Computed values

isolated neutral W–Pt atom pair, lowest state identified, spin-unrestricted SCF / scalar-relativistic ωB97M-V (remark: unlike r2SCAN's) / twice the total spin projection (2S_z) at 0.6 Å 0.00 / twice the total spin projection (2S_z) at 1.4 Å 2
otherwise H-passivated Si(001)-2×1 surface, reaction SbH3(g) → SbH2* + H* (dissociative adsorption) at the two atoms of one dimer (bare Ge and bare Ge), surface cell area 2.36 nm² / HSE06-D3(BJ)//r²SCAN+rVV10 with a ωB97M-V cluster correction (remark: not checked against measurements) / precursor-state adsorption energy before reaction (negative = bound) -0.89 eV / energy of reaction, from isolated reactants to product -2.33 eV
clean copper (100) surface, ordered monolayer of the phosphonic acid C2H7O3P (R-PO(OH)2 → RPO3H* + ½ H2, R = ethyl), coverage 4.51 molecules nm⁻², 2 per surface cell / BEEF-vdW on rev-vdW-DF2 geometries (remark: not checked against measurements) / ΔE_rxn per molecule (vs uncoated surface + gas, negative if favourable) -1.26 eV / substrate work function before coating 4.73 eV
NiGe2 (Cmce), r2SCAN-relaxed structure, c < b < a / PBEsol + Boltzmann transport with a constant mean free path (remark: the same calculation in r2SCAN missed its lab check) / Hall carrier concentration nH at 295 K (from the magnitude of the mean RH) 9.64 ×10²² cm⁻³ / Hall-effect mobility at 295 K per nm of carrier mean free path 0.527 cm²/Vs
the gas-phase dissociation SeI2 → SeI + I / B2GP-PLYP-D3(BJ)//ωB97X-D3(BJ) (remark: not checked against measurements) / ΔE_diss(0 K) 1.51 eV
gas-phase dissociation NbO(OMe)3⁺ → Nb(OMe)3 + O⁺ / ωB97M-V//ωB97X-D3(BJ) (remark: not checked against measurements) / dissociation energy D_0 11.79 eV
a 4-atom Pt cluster on bare WC(0001), ending in W, lowest form found, unreacted with the surface / PBEsol (remark: the same calculation in r2SCAN+rVV10 missed its lab check; a larger cell may hold a lower, longer shape) / per-atom dissociation energy of the supported cluster into isolated adatoms 0.12 eV / energy cost of splitting off one atom as an isolated adatom 0.19 eV / E_f/atom, referenced to the bulk metal -0.67 eV / fragmentation energy into adsorbed clusters of 2 and 2 atoms 0.35 eV
bimolecular gas-phase exchange RuCl2(CO)3 + BH3 → RuHCl(CO)3 + BH2Cl / PW6B95-D3(BJ)//ωB97X-D3(BJ) (remark: not checked against measurements) / TS enthalpy at 298 K relative to separated reactants (singlet pathway, step 2 of 2) -99.9 kJ mol⁻¹